DFT results

[r²SCAN] Mg2Co3Ga (R-3m, no. 166): density of states within about 0.2 eV of the Fermi level = 0.332 states/eV per atom, spin polarisation near the Fermi level = -23.30 %, largest spin moment on one atom = 1.604 μB